First-principles data

compound, symmetry, system, functional, remark, result
MnWIr6, P-6m2, -, LDA, not the ground state, density of electronic states g(E) within roughly 0.4 eV on either side of the Fermi level 0.794 states/eV per atom; spin polarisation near the Fermi level 37.14 %; maximum local spin moment 2.486 Bohr magnetons
MnGa, "R-3m, rhombohedral", "manganese-site rhenium (Re_Mn) (site 1 of 3), 1 out of 13", HISS, -, density of electronic states g(E) within roughly 0.4 eV on either side of the Fermi level 0.332 states/eV per atom; spin polarisation near the Fermi level -34.47 %; net magnetic moment of the simulation cell (spin only) 44.96 Bohr magnetons; maximum local spin moment 4.032 Bohr magnetons
LiRaAgAs₂, "I-4m2, tetragonal", "arsenic-site antimony (Sb_As), 1 out of 10", PBEsol, -, density of electronic states g(E) within roughly 0.4 eV on either side of the Fermi level 0.255 states/eV per atom
La9AlSn2, P4/mmm, -, r2SCAN+SOC, -, density of electronic states g(E) within roughly 0.4 eV on either side of the Fermi level 1.153 states/eV per atom
La2PdCu3, Fmmm, "neutral Pd-on-La antisite (next to 8 Cu and 4 Pd), 36-atom cell", BEEF-vdW, -, density of electronic states g(E) within roughly 0.4 eV on either side of the Fermi level 0.611 states/eV per atom
MgRu₂Ge₂, "P4/mbm, tetragonal", -, BEEF-vdW, -, density of electronic states g(E) within roughly 0.4 eV on either side of the Fermi level 0.389 states/eV per atom
Ti4C3O, R-3m, "neutral Ti vacancy (next to 3 C and 3 O), 32-atom cell", mBEEF, -, density of electronic states g(E) within roughly 0.4 eV on either side of the Fermi level 0.201 states/eV per atom
PdHgRh₂O₆, "Cmmm, orthorhombic", "oxygen-site arsenic (As_O) (2-fold site), 1 out of 18", r²SCAN, -, density of electronic states g(E) within roughly 0.4 eV on either side of the Fermi level 0.626 states/eV per atom
Ni3GeSe4, I-42m, "neutral Se-on-Ge antisite, 32-atom cell", HSE06, -, density of electronic states g(E) within roughly 0.4 eV on either side of the Fermi level 0.552 states/eV per atom
Ti₃Cu₂Al, "P4/mmm, tetragonal", -, PBEsol, -, density of electronic states g(E) within roughly 0.4 eV on either side of the Fermi level 1.042 states/eV per atom
Fr2KCdF6, I4/m, "neutral F vacancy (site 2 of 2), 30-atom cell", r²SCAN, doubtful: a label or description may not fit the structure that was computed, density of electronic states g(E) within roughly 0.4 eV on either side of the Fermi level 0.514 states/eV per atom
LaCoO₃, "R-3c, rhombohedral", "neutral lithium interstitial defect (Liᵢ), 40-atom supercell", PBEsol, -, density of electronic states g(E) within roughly 0.4 eV on either side of the Fermi level 0.569 states/eV per atom; spin polarisation near the Fermi level -1.19 %; net magnetic moment of the simulation cell (spin only) 1.034 Bohr magnetons; maximum local spin moment 0.245 Bohr magnetons
V₁₃W₃, "Amm2, orthorhombic", "tungsten-site niobium (Nb_W) (next to 12 V and 2 W), 1 out of 6", HSE06, -, density of electronic states g(E) within roughly 0.4 eV on either side of the Fermi level 1.148 states/eV per atom
NiCo₂Te₄, "I4₁/amd, tetragonal", "neutral vacant nickel site (Va_Ni), 28-atom supercell", rMS-RPBEl, -, density of electronic states g(E) within roughly 0.4 eV on either side of the Fermi level 0.424 states/eV per atom
ScCu₂O₄, "I4₁/a, tetragonal", "neutral vacant scandium site (Va_Sc), 28-atom supercell", PBEsol, -, density of electronic states g(E) within roughly 0.4 eV on either side of the Fermi level 0.322 states/eV per atom; net magnetic moment of the simulation cell (spin only) 0.000 Bohr magnetons; maximum local spin moment 0.000 Bohr magnetons
Ca2Au3Zn4Sn, C222, -, r²SCAN, -, density of electronic states g(E) within roughly 0.4 eV on either side of the Fermi level 0.383 states/eV per atom
Mo₂ReSnS₈, "Imm2, orthorhombic", "molybdenum-site iron (Fe_Mo), 1 out of 4", rev-vdW-DF2, -, density of electronic states g(E) within roughly 0.4 eV on either side of the Fermi level 0.276 states/eV per atom
YScPd, "Pnma, orthorhombic", -, r²SCAN, -, density of electronic states g(E) within roughly 0.4 eV on either side of the Fermi level 1.027 states/eV per atom
CuPt-ordered InGaSb2, R3m, "neutral Li interstitial, 28-atom cell", PBEsol, -, density of electronic states g(E) within roughly 0.4 eV on either side of the Fermi level 0.179 states/eV per atom
FeZn₆, "Fm-3m, cubic", -, PBEsol, -, density of electronic states g(E) within roughly 0.4 eV on either side of the Fermi level 0.338 states/eV per atom; spin polarisation near the Fermi level 12.31 %; maximum local spin moment 1.244 Bohr magnetons
TaW₄N₅, "Cm, monoclinic", "tungsten-site antimony (Sb_W) (site 1 of 2), 1 out of 12", HSE06, doubtful: the cell isn't fully relaxed, density of electronic states g(E) within roughly 0.4 eV on either side of the Fermi level 0.151 states/eV per atom
Hf₄Zr₂TiN₇, "R3m, rhombohedral", "nitrogen-site oxygen (O_N) (site 4 of 7), with 4.76% oxygen", PBEsol+U, -, density of electronic states g(E) within roughly 0.4 eV on either side of the Fermi level 0.336 states/eV per atom
HfTi₃Mo₄C₈, "P-1, triclinic", "carbon-site nitrogen (N_C) (site 2 of 3), 1 out of 24", PBEsol, -, density of electronic states g(E) within roughly 0.4 eV on either side of the Fermi level 0.314 states/eV per atom
Pd15CuIn4, P4/mmm, "neutral In vacancy (site 2 of 2), 40-atom cell", SG4, -, density of electronic states g(E) within roughly 0.4 eV on either side of the Fermi level 0.912 states/eV per atom